Formula  Space group  Case  Functional  Remark  Result
gas-phase ligand exchange between NbH₃Cl₂ and BH₃ to form NbH₄Cl and BH₂Cl  -  -  PW6B95-D3(BJ)//ωB97X-D3(BJ)  not checked against measurements  ΔH_rxn at 298 K 110.5 kJ/mol
otherwise clean AlSb(110) surface  -  reaction C(CH3)3* → H* + CH2C(CH3)2(g) (β-hydride elimination; the group's β H atom goes to a surface Sb atom that is bonded to its site) at two bonded surface atoms (Al-C(CH3)3 and bare Sb), in-plane supercell area 1.61 nm²  r2SCAN+rVV10  -  Bader atomic charge Q(Sb) of the reacting atom in the transition-state structure -1.15 e; Bader atomic charge Q(Al) of the reacting atom in the transition-state structure 1.92 e; Bader atomic charge Q(H) of the reacting atom in the transition-state structure -0.18 e
amorphous Ta₂O₅ with 4.7 OH groups per square nanometer  -  reaction O-H* + O-AlMeCl* → (O)2AlCl* + CH4 (later ligand exchange; following O-H* + AlMe2Cl → O-AlMeCl* + CH4; the grafted Al is bonded to one O and two OH of the surface), in-plane supercell area 1.27 nm²  transition-state theory on RPBE//r2SCAN+rVV10  r2SCAN+rVV10 missed its lab check on barriers; one patch of a glass that a learned potential made  log10 k (k in s⁻¹) at 100 °C 0.3; log10 k (k in s⁻¹) at 200 °C 2.8; log10 k (k in s⁻¹) at 300 °C 4.4; log10 k (k in s⁻¹) at 400 °C 5.5
m-HfO₂  -  fluorine–sulfur defect pair (FO–SO), global-minimum configuration found for each charge state  DFT-HSE06  not checked against measurements  min eig(Pij), elastic dipole tensor, q = +1, EF − E_VBM = 0 (positive for expansion) -1.2 eV; middle eigenvalue of the elastic dipole tensor, charge state +1, EF at the valence band maximum (positive for lattice expansion) 9.4 eV; largest principal value of the elastic dipole tensor in charge state +1 with the Fermi level at the VBM (positive for lattice expansion) 20.2 eV
bond-breaking step that turns adsorbed Ti(CH₃)Cl₂ into adsorbed Ti(CH₃)Cl plus chlorine adatom on N/Ti-terminated TiN(100)  -  -  harmonic transition-state theory on optB88-vdW//rev-vdW-DF2  the same calculation in rev-vdW-DF2 missed its lab check on barriers  log10 kf(200 °C) in s⁻¹ 2.4; log10 kf(300 °C) in s⁻¹ 4.1; log10 kf(400 °C) in s⁻¹ 5.4; log10 of the reverse rate coefficient in s⁻¹ per surface site at 300 °C, for unit coverages of the reacting species 9.5
WO₃(001) (monoclinic, clean surface)  -  ordered monolayer of the phosphonic acid C11H23O3P (R-PO(OH)2 → RPO3H* + H*, R = undec-10-enyl, H* on a surface anion), 3.69 molecules per square nanometre, with 2 in the computational cell  BEEF-vdW on rev-vdW-DF2 geometries  this kind of calculation missed its lab check; such changes were mostly too negative; protons moved, so the layer isn't quite the equation's product  work function change upon coating (vacuum level shift, no band bending) -1.76 eV
Al(NMe2)3 adsorbed on Si(111), with one H on each top Si atom  -  coverage 0.87 per nm², intact  r2SCAN+rVV10  -  d_min(N_ads···H_surf), nonbonded 2.68 Å
formation of Al(CH₃)₂* and H* from AlH(CH₃)₂* on the Al/Ni-terminated NiAl(110) slab with CH₃ preadsorbed at a surface density of 7.5 nm⁻²  -  slab cell with a surface area of 0.94 nm²  RPBE//rev-vdW-DF2  this method puts whole depositions too far uphill; the layer rearranges into a lower form than its reference; an adsorbed state may be short-lived; the layer rearranges into a higher form than its reference, and a lower one may exist; the layer has a lower arrangement that the search missed  reaction energy relative to isolated adsorbed species, without coadsorbate interactions -0.22 eV
BP (F-43m) with Si on 3.12% of the P sites (1.3×10²¹ cm⁻³)  -  periodic array of neutral dopants, at the undoped r2SCAN lattice, no spin-orbit coupling  HSE06 on r2SCAN geometries  not checked against measurements  EV − EF (undoped host with the same number of holes in jellium) 0.365 eV
Si₃N₄ capped with SiO₂  -  N dangling bond (backed by two Si) (charge +1; spin moment 2 μB; 4.5 Å into the amorphous Si3N4 from the interface; nearest its centre are N at 0.0 Å, Si at 1.7 Å and Si at 1.7 Å) in a stack  PBEsol on HSE06 geometries  atoms' shifts narrowly missed their lab check; one small model of the interface; its carriers may lie in a trap of the stack's own; this charge may be bound only by the small cell  defect-induced N 1s BE shift without final-state effects (one atom 2.9 Å from the defect center, 2nd highest signed value of the 3 site types there) 0.38 eV; initial-state N 1s core-level shift (CLS) in binding energy due to the defect for a single atom at 2.9 Å from its centre (highest in value of 3 inequivalent sites there) 0.48 eV; defect-induced initial-state ΔEB(Si 2p) for one atom at a distance of 3.0 Å from the defect center 0.73 eV; defect-induced initial-state ΔEB(Si 2p) for one atom at a distance of 3.1 Å from the defect center 0.29 eV; defect-induced chemical shift of the nitrogen 1s binding energy (initial state, one atom, lower-valued of 2 environments at 3.1 Å from the defect centre) 0.40 eV; defect-induced N 1s XPS binding energy shift in the initial-state approximation for the one atom of the higher-valued of 2 types located 3.1 Å from the center of the defect 0.47 eV
non-crystalline In-Zn oxide of metal composition In:Zn = 1:5  -  In atom (bonded to 5 O; to 4 O without the defect; 3.64 Å from the defect) at an O vacancy holding two H (charge +2; as one H on metal and a hydroxyl; the missing O was bonded to 2 In and 2 Zn; nearest metals Zn at 1.8 Å, In at 2.4 Å, In at 2.4 Å, Zn at 2.8 Å and Zn at 3.6 Å)  DFT-r2SCAN  such values missed their lab check, which had only other elements; a learned potential made the glass  ¹¹⁵In quadrupole coupling C_Q (eQV_zz/h) -231 MHz; quadrupole asymmetry parameter η 0.18
HfF₄(100)  -  reaction Hf(NH2)* + F* + NH3(g) → Hf(NH2)2* + HF(g) at a top Hf atom (originally bonded to 6 F), 1.52 nm² slab cell  ωB97M-V//r2SCAN+rVV10  not checked against measurements  ligand-uptake reaction energy 0.86 eV
Mg-Hf co-doped h-BN-like AlN (8.33% Mg, 8.33% Hf of cation sites), constrained to be planar  -  film constrained in plane to the (0001) net of the wurtzite phase, equibiaxial strain +2%, alloy modeled by one Al₄₀Mg₄Hf₄N₄₈ SQS  DFT (LDA)  not checked against measurements  lattice constant a 3.218 Å; cell parameter c 4.323 Å
bare (10-10)-oriented GaN substrate  -  etch step F2(g) → 2 F (each on 1 Ga) (F2 breaking its F-F bond), A_cell = 0.99 nm²  rev-vdW-DF2//r2SCAN+rVV10  not checked against measurements  relative energy of the product (separated reactants = 0) -5.18 eV
P substituting for Al at the Σ5 (310)[001] symmetric tilt grain boundary in θ-CuAl2  -  2.2 solute atoms per nm²  LAK + Landauer transport  the same calculation in r2SCAN missed its lab check on pure metals' clean boundaries; may include another fault beside the boundary; may not be converged  segregation-induced change in GB specific resistance 0.233 fΩ m²; resistance-area product 0.757 fΩ m²; mean probability of electron backscattering at the interface 40.8 %; area-normalized Landauer conductance 0.5385 ×10¹⁵ S/m²
monoclinic Ga₂O₃  -  zinc on the gallium site (ZnGa), Ga site in a shell of 4 O, mean radius 1.84 Å, charge states 0 and -1 with net moments of 1 μB and 0 μB respectively, the -1 state being metastable  DD-r2SCAN  -  mass-weighted displacement ΔQ between charge states 0 and -1 2.84 amu^½ Å; max. atomic displacement, 0/-1 0.21 Å
rutile (O₂Ti)  -  magnesium–vacancy defect pair (MgTi–VO), defect charge +1, electron spin 1/2, point symmetry ~C1  PBEsol on HSE06 geometries  this charge is never the stable one  total net spin on magnesium atoms 0.00 electrons; total net spin on oxygen atoms 1.09 electrons; total net spin on titanium atoms -0.08 electrons
unpassivated clean GaSb(110) surface  -  reaction AsH2C(CH3)3(g) → AsHC(CH3)3* + H* (dissociative adsorption; AsHC(CH3)3 goes to the Ga atom and H to the Sb atom) at two bonded surface atoms (bare Ga and bare Sb), in-plane supercell area 1.58 nm²  r2SCAN+rVV10  -  R(As-Ga) in the transition-state geometry, new bond 2.48 Å; R(H-Sb) in the transition-state geometry, new bond 1.91 Å; transition-state interatomic distance of the As–H bond broken in the reaction 1.96 Å; lower limit of the transition-state imaginary frequency 597 1/cm
amorphous Ga-Zn oxide (Ga:Zn = 2:1)  -  Zn atom (bonded to 4 O; 2.51 Å from the defect) at an O vacancy holding two H (charge +2; as one H on metal and a hydroxyl; the missing O was bonded to 2 Ga and 2 Zn; nearest metals Ga at 1.9 Å, Zn at 1.9 Å, Ga at 2.4 Å, Zn at 2.5 Å and Zn at 3.3 Å)  DFT-r2SCAN  not checked against measurements; a learned potential made the glass; without the cell's charged background, about 0.2 eV higher per unit of positive charge; with the core hole its sign may differ  initial-state Zn 1s core-level binding energy shift relative to the Zn average in the defect-free film 0.39 eV; Zn 1s BE shift (initial state only, same atom, defective minus pristine) 0.12 eV
bare (110)-oriented In₀.₅Ga₀.₅As substrate  -  etch step *AsH2 + *AsH → *As + AsH3(g) (AsH3 forming from AsH2 and a neighbouring AsH; once the site has reacted with 3 HCl), A_cell = 1.46 nm²  r2SCAN+rVV10  not checked against measurements; other bonds change too; the alloy is an ordered stand-in; the initial surface may have a lower form; the product's form varies between like surfaces  reaction energy for infinitely separated products 0.57 eV
encounter complex in the gas-phase protolytic reaction of Hf(NH₂)₂Cl₂ with NH₃ yielding Hf(NH₂)₃Cl and HCl  -  spin-zero state  r2SCAN-D4//ωB97X-D3(BJ)  not checked against measurements  enthalpy minus the summed enthalpies of the isolated reactants, all at 298 K -79.8 kJ/mol
Ti-doped m-HfO₂ (P21/c), 12.5 cat% Ti  -  lattice-matched to the polar phase's (111) plane under +2% biaxial strain, own minimum-energy orientation, cation disorder from a single Hf₂₈Ti₄O₆₄ SQS  DFT-r2SCAN  not checked against measurements  energy relative to the polar o-phase (Pca2_1) film -15.3 meV per formula unit
cubic La₂O₃  Ia-3, No. 206  interstitial aluminum (Alᵢ), atoms exchanged with reservoirs of the pure elements  r2SCAN with HSE06 band edges  a lower state may be missing; not checked against measurements  defect formation energy with EF halfway between the VBM and CBM -2.33 eV; q minimizing the formation energy E_f(q) at EF = Eg/2 above the VBM 3 e
amorphous In-Ga-Zn oxide (In:Ga:Zn = 1:3:6)  -  Zn atom (bonded to 4 O; 3.82 Å from the defect) at interstitial H (charge -1; as a hydroxyl; nearest metals Ga at 2.3 Å, Zn at 2.3 Å, Zn at 2.6 Å, Zn at 2.7 Å and Zn at 2.8 Å)  HSE06 on r2SCAN geometries  such values missed their lab check; a learned potential made the glass; metals trap two of the electrons, and in HSE06 such forms are almost never as stable as charge +1  C_Q (e²qQ/h) of ⁶⁷Zn -19.6 MHz